Relaxed structures from a DFT study of AlH(CH3) adsorbed on Al/Cu-terminated θ-CuAl2(101)

They can include metastable forms and reference structures, such as a clean host or a free molecule. Learned potentials proposed many of the starting structures, and made any amorphous part.

A slab (Al49CCu24H4), relaxed in rev-vdW-DF2 with the first 30 atoms held:
78
Lattice="12.0884 0 0 -3.0221 11.6434 0 0 0 22.5" pbc="T T F"
Al 3.979 2.763 6
Al 10.023 2.763 6
Al 0.957 6.644 6
Al 7.001 6.644 6
Al -2.065 10.525 6
Al 3.979 10.525 6
Cu 0 1.254 6.348
Cu 6.044 1.254 6.348
Cu 3.022 5.135 6.348
Cu 9.066 5.135 6.348
Cu 0 9.016 6.348
Cu 6.044 9.016 6.348
Al 0.957 3.626 6.696
Al 7.001 3.626 6.696
Al 3.979 7.507 6.696
Al 10.023 7.507 6.696
Al 0.957 11.388 6.696
Al 7.001 11.388 6.696
Al 2.065 1.235 7.896
Al 8.11 1.235 7.896
Al -0.957 5.116 7.896
Al 5.088 5.116 7.896
Al 2.065 8.997 7.896
Al 8.11 8.997 7.896
Cu 3.022 3.607 8.244
Cu 9.066 3.607 8.244
Cu 0 7.488 8.244
Cu 6.044 7.488 8.244
Cu 3.022 11.369 8.244
Cu 9.066 11.369 8.244
Al 5.077 2.088 8.595
Al 11.105 2.082 8.591
Al 2.046 5.962 8.585
Al 8.097 5.968 8.588
Al -0.971 9.835 8.591
Al 5.065 9.838 8.588
Al 3.985 7.442 9.74
Al 0.953 11.335 9.741
Al 7.014 11.328 9.745
Al 0.969 3.565 9.756
Al 7.02 3.581 9.76
Al 10.043 7.447 9.761
Cu 3.004 2.047 10.137
Cu -0.004 5.924 10.145
Cu 6.036 5.927 10.15
Cu 9.077 9.805 10.139
Cu 9.041 2.042 10.16
Cu 3.013 9.822 10.164
Al 6.998 0.517 10.446
Al 0.982 0.485 10.507
Al 3.986 4.386 10.503
Al 10.036 4.374 10.515
Al 7.049 8.248 10.51
Al 0.963 8.28 10.532
Al 11.104 1.992 11.626
Al 2.023 5.883 11.649
Al 8.088 5.885 11.643
Al 5.084 9.719 11.604
Al 5.016 2.002 11.664
Al -0.941 9.778 11.685
Cu 3.046 0.425 12.022
Cu 9.111 0.405 12.026
Cu 0.031 4.299 12.031
Cu 6.07 4.316 12.033
Cu 3.04 8.199 12.01
Cu 9.124 8.199 12.041
Al 7.679 2.492 12.326
Al -1.329 6.406 12.338
Al 4.682 6.416 12.327
Al 7.811 10.327 12.333
Al 1.671 2.506 12.354
Al 1.898 10.521 12.363
H 2.993 11.217 13.59
Al 7.606 0.157 13.861
C 4.958 11.513 15.765
H 8.976 0.246 16.039
H 4.918 10.439 16.006
H 7.232 0.38 16.393

A slab (Al49CCu24H4), relaxed in rev-vdW-DF2 with the first 30 atoms held:
78
Lattice="12.0884 0 0 -3.0221 11.6434 0 0 0 22.5" pbc="T T F"
Al 3.979 2.763 6
Al 10.023 2.763 6
Al 0.957 6.644 6
Al 7.001 6.644 6
Al -2.065 10.525 6
Al 3.979 10.525 6
Cu 0 1.254 6.348
Cu 6.044 1.254 6.348
Cu 3.022 5.135 6.348
Cu 9.066 5.135 6.348
Cu 0 9.016 6.348
Cu 6.044 9.016 6.348
Al 0.957 3.626 6.696
Al 7.001 3.626 6.696
Al 3.979 7.507 6.696
Al 10.023 7.507 6.696
Al 0.957 11.388 6.696
Al 7.001 11.388 6.696
Al 2.065 1.235 7.896
Al 8.11 1.235 7.896
Al -0.957 5.116 7.896
Al 5.088 5.116 7.896
Al 2.065 8.997 7.896
Al 8.11 8.997 7.896
Cu 3.022 3.607 8.244
Cu 9.066 3.607 8.244
Cu 0 7.488 8.244
Cu 6.044 7.488 8.244
Cu 3.022 11.369 8.244
Cu 9.066 11.369 8.244
Al 5.069 2.08 8.585
Al 11.119 2.086 8.588
Al 2.051 5.953 8.592
Al 8.087 5.956 8.588
Al -0.984 9.845 8.591
Al 5.077 9.85 8.596
Al 7.007 3.561 9.74
Al 10.036 7.447 9.745
Al 3.976 7.453 9.742
Al 0.977 3.566 9.761
Al 0.968 11.327 9.756
Al 7.02 11.343 9.761
Cu 3.018 2.042 10.145
Cu 9.058 2.046 10.15
Cu 0.011 5.923 10.139
Cu 3.004 9.809 10.136
Cu 6.035 5.94 10.164
Cu 9.041 9.804 10.16
Al 6.998 8.279 10.447
Al 0.97 0.493 10.515
Al 7.008 0.504 10.503
Al 3.985 4.399 10.532
Al 10.071 4.366 10.51
Al 0.982 8.247 10.506
Al 5.045 2.002 11.649
Al 11.11 2.004 11.643
Al 8.105 5.837 11.604
Al -0.985 9.754 11.626
Al 2.08 5.896 11.684
Al 5.016 9.764 11.663
Cu 3.053 0.417 12.031
Cu 9.093 0.435 12.033
Cu 0.057 4.318 12.041
Cu 6.062 4.317 12.01
Cu 3.046 8.187 12.022
Cu 9.111 8.167 12.026
Al 1.692 2.525 12.338
Al 7.704 2.535 12.327
Al -1.256 6.445 12.333
Al 7.678 10.252 12.327
Al 4.917 6.635 12.364
Al 1.671 10.268 12.354
H 6.01 7.342 13.589
Al 7.606 7.911 13.859
C 7.988 7.607 15.76
H 7.933 6.532 15.994
H 8.992 7.966 16.029
H 7.253 8.125 16.396

A slab (Al49CCu24H4), relaxed in rev-vdW-DF2 with the first 30 atoms held:
78
Lattice="12.0884 0 0 -3.0221 11.6434 0 0 0 22.5" pbc="T T F"
Al 3.979 2.763 6
Al 10.023 2.763 6
Al 0.957 6.644 6
Al 7.001 6.644 6
Al -2.065 10.525 6
Al 3.979 10.525 6
Cu 0 1.254 6.348
Cu 6.044 1.254 6.348
Cu 3.022 5.135 6.348
Cu 9.066 5.135 6.348
Cu 0 9.016 6.348
Cu 6.044 9.016 6.348
Al 0.957 3.626 6.696
Al 7.001 3.626 6.696
Al 3.979 7.507 6.696
Al 10.023 7.507 6.696
Al 0.957 11.388 6.696
Al 7.001 11.388 6.696
Al 2.065 1.235 7.896
Al 8.11 1.235 7.896
Al -0.957 5.116 7.896
Al 5.088 5.116 7.896
Al 2.065 8.997 7.896
Al 8.11 8.997 7.896
Cu 3.022 3.607 8.244
Cu 9.066 3.607 8.244
Cu 0 7.488 8.244
Cu 6.044 7.488 8.244
Cu 3.022 11.369 8.244
Cu 9.066 11.369 8.244
Al 5.08 2.089 8.595
Al 11.103 2.076 8.58
Al 2.047 5.961 8.589
Al 8.09 5.957 8.611
Al -0.979 9.832 8.599
Al 5.078 9.846 8.594
Al 0.963 3.558 9.718
Al 10.021 7.465 9.748
Al 0.947 11.329 9.73
Al 7.013 3.576 9.765
Al 3.978 7.465 9.777
Al 7.019 11.332 9.763
Cu 3.017 2.053 10.145
Cu 3.016 9.791 10.115
Cu 9.053 2.044 10.15
Cu -0.008 5.946 10.161
Cu 6.028 5.938 10.164
Cu 9.05 9.811 10.152
Al 0.966 0.505 10.504
Al 7.026 0.505 10.491
Al 4.003 4.383 10.512
Al 10.022 4.392 10.522
Al 0.971 8.299 10.477
Al 7.005 8.261 10.51
Al 11.085 1.982 11.645
Al 2.038 5.886 11.618
Al 5.06 2.015 11.655
Al 8.104 5.899 11.684
Al 5.027 9.746 11.667
Al -1.023 9.808 11.709
Cu 3.048 0.448 12.025
Cu 9.081 0.42 12.039
Cu 0.022 4.283 11.966
Cu 6.074 4.327 12.047
Cu 9.068 8.2 12.031
Cu 2.942 8.243 12.132
Al 1.993 10.641 12.234
Al 1.66 2.524 12.329
Al 7.747 2.555 12.348
Al 4.698 6.47 12.344
Al -1.218 6.572 12.299
Al 7.706 10.283 12.366
H 0.028 6.958 13.455
Al 0.818 8.505 13.501
C 0.482 8.997 15.382
H -0.585 8.885 15.631
H 0.782 10.034 15.589
H 1.057 8.331 16.046

A slab (Al49CCu24H4), relaxed in rev-vdW-DF2 with the first 30 atoms held:
78
Lattice="12.0884 0 0 -3.0221 11.6434 0 0 0 22.5" pbc="T T F"
Al 3.979 2.763 6
Al 10.023 2.763 6
Al 0.957 6.644 6
Al 7.001 6.644 6
Al -2.065 10.525 6
Al 3.979 10.525 6
Cu 0 1.254 6.348
Cu 6.044 1.254 6.348
Cu 3.022 5.135 6.348
Cu 9.066 5.135 6.348
Cu 0 9.016 6.348
Cu 6.044 9.016 6.348
Al 0.957 3.626 6.696
Al 7.001 3.626 6.696
Al 3.979 7.507 6.696
Al 10.023 7.507 6.696
Al 0.957 11.388 6.696
Al 7.001 11.388 6.696
Al 2.065 1.235 7.896
Al 8.11 1.235 7.896
Al -0.957 5.116 7.896
Al 5.088 5.116 7.896
Al 2.065 8.997 7.896
Al 8.11 8.997 7.896
Cu 3.022 3.607 8.244
Cu 9.066 3.607 8.244
Cu 0 7.488 8.244
Cu 6.044 7.488 8.244
Cu 3.022 11.369 8.244
Cu 9.066 11.369 8.244
Al 5.065 2.075 8.588
Al 11.118 2.072 8.591
Al 2.055 5.969 8.596
Al 8.082 5.964 8.591
Al -0.975 9.843 8.585
Al 5.075 9.849 8.588
Al 0.953 3.572 9.741
Al 7.014 3.565 9.745
Al 0.963 11.323 9.74
Al 10.035 7.446 9.756
Al 3.998 7.462 9.761
Al 7.021 11.328 9.761
Cu 9.077 2.042 10.138
Cu -0.018 5.928 10.136
Cu 3.014 9.808 10.15
Cu 9.062 9.805 10.145
Cu 3.013 2.059 10.164
Cu 6.019 5.923 10.16
Al 3.976 4.399 10.446
Al 0.963 0.518 10.533
Al 7.049 0.485 10.51
Al 10.048 4.366 10.507
Al 0.964 8.267 10.503
Al 7.014 8.255 10.515
Al 5.084 1.956 11.603
Al 8.081 5.873 11.626
Al -0.999 9.765 11.649
Al 5.066 9.766 11.643
Al 11.147 2.015 11.684
Al 1.994 5.883 11.663
Cu 3.04 0.437 12.01
Cu 9.124 0.437 12.041
Cu 0.024 4.306 12.022
Cu 6.089 4.286 12.026
Cu 3.049 8.197 12.033
Cu 9.097 8.18 12.031
Al 7.812 2.564 12.333
Al 4.656 6.371 12.327
Al 1.66 10.297 12.327
Al 7.737 10.287 12.338
Al 1.897 2.758 12.363
Al -1.351 6.387 12.354
H 2.99 3.46 13.589
Al 4.585 4.03 13.86
C 4.962 3.732 15.762
H 4.864 2.663 16.01
H 5.98 4.054 16.024
H 4.25 4.287 16.393
